{"formula": "bare (0001)-oriented Ru", "case": "band of the C-H stretch of CH bonded to two C and N (2 modes per cell) at the reacting site after the step SiH3(NiPr2) → SiH3* + NiPr2*, 1.0 nm² surface cell", "xc": "PBEsol", "remark": "such values missed their lab check in r2SCAN+rVV10; the product may have lower forms", "ω_harm (intensity-weighted mean) [cm⁻¹]": 2530}
{"formula": "a-GaZnO (Ga:Zn = 1:5)", "case": "O atom (bonded to 4 Zn; 3.33 Å from the defect) at interstitial H (charge -1; as a hydroxyl; nearest metals Zn at 2.5 Å, Zn at 2.6 Å, Zn at 2.7 Å, Zn at 2.8 Å and Zn at 2.9 Å)", "xc": "r2SCAN", "remark": "such values missed their lab check; a learned potential made the glass; metals trap two of the electrons, and in HSE06 such forms are almost never as stable as charge +1; includes a lasting rearrangement of the glass", "¹⁷O quadrupole coupling C_Q (eQV_zz/h) [MHz]": 1.30, "quadrupolar asymmetry": 0.60}
{"formula": "diffusion of the interstitial F in bulk CsCl-type NiAl", "xc": "PBEsol", "remark": "not checked against measurements", "migration energy [eV]": 0.24}
{"formula": "N_O near the a-SiO2/a-InGaZnO4 interface", "case": "z = 1.1 Å into amorphous InGaZnO4, with z = 0 at interface 2", "xc": "HISS", "remark": "one site in one model; one charge is only metastable; the defect moves or rebonds away from this site; includes a wider rearrangement of the stack; an unsure charge correction; the same calculation in HSE06 missed its lab check", "thermodynamic charge-state transition energy (+4/+3) measured from the valence band top of amorphous InGaZnO4 [eV]": 5.67}
{"formula": "RuCp2 adsorbed on hydroxylated α-Al2O3(1-102), with 4.1 terminal OH and 4.1 bridging OH per nm²", "case": "molecularly adsorbed at 0.82 per nm²", "xc": "HSE06-D3//r2SCAN+rVV10", "remark": "not checked against measurements", "binding energy to the surface (negative if bound) [eV]": -0.90}
{"formula": "Mg at the Σ9 (114)[1-10] symmetric tilt grain boundary in bcc W", "case": "substituting for W, 2.35 solute atoms per nm²", "xc": "r2SCAN + Landauer transport", "remark": "this method missed its lab check on pure metals' clean boundaries; the functionals differ widely on the added resistance; may not be converged", "increase in resistance-area product over the clean boundary [fΩ m²]": 0.13, "Sharvin-corrected specific resistance [fΩ m²]": 1.45, "mean electron reflectance [%]": 55.8, "specific Landauer conductance (per unit area) [×10¹⁵ S/m²]": 0.3840}
{"formula": "MoF6 + clean bixbyite In2O3(111) system", "case": "molecularly adsorbed at 0.56 per nm²", "xc": "rev-vdW-DF2//r2SCAN+rVV10", "remark": "not checked against measurements; partly dissociated, with a bond stretched by over 18%; at best metastable, as a reacted form is lower in r2SCAN+rVV10; a bond of the surface opens", "binding energy to the surface (negative if bound) [eV]": -1.43}
{"formula": "gaseous Se(NH2)(NHtBu)", "case": "name: amido(tert-butylamido)selenium", "xc": "ωB97M-V//ωB97X-D3(BJ)", "remark": "the ion is at best metastable", "E(cation, optimized) − E(cation, neutral geometry) [eV]": -1.03}
{"formula": "β-Si3N4(0001) with 6.0 NH2 and 6.0 NH per nm², after adding 5.3 HCl per nm²", "case": "one impact of a neutral 25 eV Ar atom, incident along the normal, aimed at a point 0.1 Å from the highest Si atom, on a line that passes 1.22 Å from H 4.1 Å above the top and 0.33 Å from H 3.1 Å above the top, slab at 0 K", "xc": "r2SCAN molecular dynamics", "remark": "one trajectory, not a mean", "maximum depth d_max of Ar below the topmost host atom (negative above it) [angstrom]": -0.23, "minimum projectile–Cl distance along the trajectory [angstrom]": 2.20, "minimum projectile–H distance along the trajectory [angstrom]": 1.54, "minimum projectile–N distance along the trajectory [angstrom]": 1.89, "minimum projectile–Si distance along the trajectory [angstrom]": 2.38}
{"formula": "c-[CCH(O)CH2CH2CCHCH2CH2]* + O* → c-[CCCH2CH2CCH(O)CH2CH2]* + OH* on Ir(100)", "xc": "harmonic transition-state theory on r2SCAN+rVV10//rev-vdW-DF2", "remark": "the same calculation in rev-vdW-DF2 missed its lab check on barriers", "common logarithm of the rate constant of the forward reaction in s⁻¹ per site, at 200 °C and unit coverages": 2.5, "common logarithm of the rate constant of the forward reaction in s⁻¹ per site, at 300 °C and unit coverages": 4.3, "common logarithm of the rate constant of the forward reaction in s⁻¹ per site, at 400 °C and unit coverages": 5.6, "log10(k_rev/s⁻¹) at 300 °C, per site at unit coverages": -1.3}
{"formula": "a-In–Ga–Zn–O with cation ratio In:Ga:Zn = 1:4:1", "case": "Ga atom (bonded to 4 O; to 6 O without the defect; 2.00 Å from the defect) at an O vacancy (charge 0; the missing O was bonded to 3 Ga; nearest metals Ga at 1.4 Å, Ga at 1.7 Å, Ga at 2.0 Å, Ga at 3.3 Å and Ga at 3.7 Å)", "xc": "r2SCAN", "remark": "not checked against measurements; a learned potential made the glass; includes a lasting rearrangement of the glass; with the core hole its sign may differ", "ΔEB(Ga 1s, initial state) with respect to the pristine-film Ga average [eV]": 0.43, "defect-induced initial-state shift in the Ga 1s binding energy of the same atom [eV]": 0.60}
{"formula": "titanium aluminum nitride (Ti2AlN)", "sg": "P6_3/mmc", "case": "C hopping between interstitial positions, stable configuration: substitutional C on the N sublattice plus the ejected N atom", "xc": "PBEsol on rescaled r2SCAN geometries", "remark": "not checked against measurements; the lowest interstitial has a host atom off its site, which may take a high barrier to reach; in the undisturbed crystal it would dissolve less, bind to vacancies more strongly and perhaps move faster; reaching this path from the most stable site may cost more", "classical energy barrier to three-dimensional migration (no ZPE) [eV]": 4.42, "activation energy for three-dimensional migration including r2SCAN zero-point energy [eV]": 4.39}
{"formula": "gas-phase ion-pair formation e⁻ + Hf(allyl)(NMe2)3 → Hf(NMe2)3⁺ + allyl⁻ + e⁻", "xc": "PBE0-D3(BJ)//ωB97X-D3(BJ)", "remark": "not checked against measurements", "thermochemical threshold at 0 K [eV]": 7.70}
{"formula": "(101) surface of α-cristobalite SiO2 with 4.9 Q³ silanols/nm²", "case": "band of the Hf-O stretch of O bonded to Hf and Si (mixed with the Si-O stretch of O bonded to Hf and Si; one mode per cell) at the reacting site after the step Hf-O-H* + SiH3(NiPr2) → Hf-O-SiH3* + HNiPr2 (earlier: HfCl4 binds at O-H and loses Cl as HCl, then H2O replaces the grafted group's Cl with OH, releasing HCl (three times)), 1.6 nm² surface cell", "xc": "r2SCAN+rVV10", "remark": "not checked against measurements; the product may have lower forms; less sure, as it couples to atoms that were held", "infrared intensity I⊥ (per cell, field perpendicular to the surface plane) [km/mol]": 47}
{"formula": "zincblende SiGe", "case": "P(Ge)–V(Si), an ordered alloy, charge +1, C3v symmetry, atom: the defect's P, with 3 Si as neighbours", "xc": "r2SCAN", "largest principal self-force constant with all other atoms frozen [eV/Å²]": 12.3, "on-site force constant along the intermediate principal axis (all other atoms fixed) [eV/Å²]": 12.3, "lowest eigenvalue of the single-atom Hessian (all other atoms frozen) [eV/Å²]": 5.12}
{"formula": "zinc oxide (ZnO)", "case": "In(Zn)–V(Zn), most stable configuration of each charge state", "xc": "HSE06", "remark": "not checked against measurements", "minimum principal component of the elastic dipole tensor, charge state +1, Fermi level at the valence band maximum (positive for expansion) [eV]": 7.1, "intermediate principal double-force moment of the defect (elastic dipole, positive = expansive), charge +1, Fermi level at the top of the valence band [eV]": 11.8, "maximum principal elastic dipole, charge +1, EF − E_VBM = 0 (positive for expansion) [eV]": 11.9}